Computed values

[optB88-vdW//rev-vdW-DF2] decomposition of surface-bound H2O2 to surface-bound OOH and H on Ir(111) with 2.9 coadsorbed CH2CHCH2 per nm², A = 1.03 nm² (remark: the same calculation in rev-vdW-DF2 missed its lab check on clean surfaces' barriers; an adsorbed state may be short-lived): reverse activation energy relative to the separately adsorbed products = 0.74 eV
[optB88-vdW//rev-vdW-DF2] bond-breaking step N2H4* → NH2NH* + H* on fluorine-precovered molybdenum (321), 10.8 F nm⁻², A = 1.11 nm² (remark: the same calculation in rev-vdW-DF2 missed its lab check on clean surfaces' barriers): reverse activation energy relative to the separately adsorbed products = 1.17 eV, transition-state destabilisation relative to the clean surface, both energies referenced to the gas (positive = less stable) = 0.71 eV
[optB88-vdW//rev-vdW-DF2] SiH2I2(ads) → SiHI2(ads) + H(ads) on Si-terminated IrSi(011), axes b < a < c, at an Cl precoverage of 8.9 nm⁻², A = 1.57 nm² (remark: the same calculation in rev-vdW-DF2 missed its lab check on clean surfaces' barriers; only an estimate, as no saddle converged): reverse activation energy relative to the separately adsorbed products = 1.84 eV, transition-state energy relative to the gas-phase reactant = 0.51 eV
[r2SCAN+rVV10//rev-vdW-DF2] formation of SiH2I* and I* from SiH2I2* on the Ni/Si-terminated NiSi(111) slab with CO preadsorbed at a surface density of 8.6 nm⁻², A = 1.16 nm² (remark: the same calculation in rev-vdW-DF2 missed its lab check on clean surfaces' barriers; the surface itself rearranges; the layer rearranges into a higher form than its reference, and a lower one may exist): reverse activation energy relative to the separately adsorbed products = 2.76 eV
[RPBE//rev-vdW-DF2] reaction CO* → C* + O* on Si-terminated tetragonal WSi2(112) precovered with 14.5 Si per nm², A = 1.24 nm² (remark: the surface itself rearranges; the layer rearranges into a lower form than its reference; an adsorbed state may be short-lived; the search may have missed a lower arrangement of the layer): reverse activation energy relative to the separately adsorbed products = 2.45 eV